Computed values

delafossite CuAlO2 (space group R-3m) (temperature: 300) was studied in Boltzmann equation in r2SCAN, where its average phonon broadening relative to mode frequency at room temperature from the BTE with the r2SCAN functional equals 2.04 % and its coherence fraction κC/(κP + κC) at room temperature from r2SCAN BTE calculations equals 0.25 %.

Within Boltzmann equation in r2SCAN, YNbN2 (space group P63/mmc) (temperature: 300) is found to have an average phonon broadening relative to mode frequency at room temperature from the BTE with the r2SCAN functional of 0.30 % and a coherence fraction κC/(κP + κC) at room temperature from r2SCAN BTE calculations of 0.11 %.

Within Boltzmann equation in r2SCAN, Cr2ZrVO6 (space group R3) (temperature: 300) is found to have an average phonon broadening relative to mode frequency at room temperature from the BTE with the r2SCAN functional of 1.03 % and a coherence fraction κC/(κP + κC) at room temperature from r2SCAN BTE calculations of 1.42 %.

Within Boltzmann equation in r2SCAN, Cs2PdC2 (space group P-3m1) (temperature: 300) is found to have an average phonon broadening relative to mode frequency at room temperature from the BTE with the r2SCAN functional of 4.13 % and a coherence fraction κC/(κP + κC) at room temperature from r2SCAN BTE calculations of 3.96 %.

Within Boltzmann equation in r2SCAN, NiZr(BO3)2 (space group R-3) (temperature: 300) is found to have an average phonon broadening relative to mode frequency at room temperature from the BTE with the r2SCAN functional of 1.33 % and a coherence fraction κC/(κP + κC) at room temperature from r2SCAN BTE calculations of 3.09 %.

NiAs-type vanadium monotelluride (temperature: 300) was studied in Boltzmann equation in r2SCAN, where its average phonon broadening relative to mode frequency at room temperature from the BTE with the r2SCAN functional equals 0.68 % and its coherence fraction κC/(κP + κC) at room temperature from r2SCAN BTE calculations equals 0.71 %.

Within Boltzmann equation in r2SCAN+rVV10, GeIr2Te3 (space group P21) (temperature: 300) is found to have an average phonon broadening relative to mode frequency at room temperature from the BTE with the r2SCAN functional of 0.23 % and a coherence fraction κC/(κP + κC) at room temperature from r2SCAN BTE calculations of 0.42 %.

cobalt triantimonide skutterudite was studied in Boltzmann equation in r2SCAN, where its average phonon broadening relative to mode frequency at room temperature from the BTE with the r2SCAN functional equals 0.40 %.

Cs2TlCuSnTe4 (space group P212121) (temperature: 300) was studied in Boltzmann equation in r2SCAN, where its average phonon broadening relative to mode frequency at room temperature from the BTE with the r2SCAN functional equals 9.78 %.

Cs2MgHg2Te4 (space group I222) (temperature: 300) was studied in Boltzmann equation in r2SCAN+rVV10, where its average phonon broadening relative to mode frequency at room temperature from the BTE with the r2SCAN functional equals 6.65 %.

Cs2VSe3 (space group Cmcm) (temperature: 300) was studied in Boltzmann equation in r2SCAN, where its average phonon broadening relative to mode frequency at room temperature from the BTE with the r2SCAN functional equals 4.30 % and its coherence fraction κC/(κP + κC) at room temperature from r2SCAN BTE calculations equals 14.00 %.

Within Boltzmann equation in r2SCAN, manganese silicon nitride (MnSiN2) (space group I-42d) (temperature: 300) is found to have an average phonon broadening relative to mode frequency at room temperature from the BTE with the r2SCAN functional of 0.51 % and a coherence fraction κC/(κP + κC) at room temperature from r2SCAN BTE calculations of 0.34 %.

PbBiCuTeSe2 (space group Pnma) (temperature: 300) was studied in Boltzmann equation in r2SCAN, where its average phonon broadening relative to mode frequency at room temperature from the BTE with the r2SCAN functional equals 12.38 %.

Mn2BPN4 (space group I-4) (temperature: 300) was studied in Boltzmann equation in r2SCAN, where its average phonon broadening relative to mode frequency at room temperature from the BTE with the r2SCAN functional equals 0.66 % and its coherence fraction κC/(κP + κC) at room temperature from r2SCAN BTE calculations equals 0.33 %.

Within Boltzmann equation in r2SCAN, copper iron selenide (CuFeSe2) (space group P-4m2) (temperature: 300) is found to have an average phonon broadening relative to mode frequency at room temperature from the BTE with the r2SCAN functional of 2.06 % and a coherence fraction κC/(κP + κC) at room temperature from r2SCAN BTE calculations of 0.74 %.

Cs4HgGa2GeTe8 (space group Cc) (temperature: 300) was studied in Boltzmann equation in r2SCAN, where its average phonon broadening relative to mode frequency at room temperature from the BTE with the r2SCAN functional equals 10.64 %.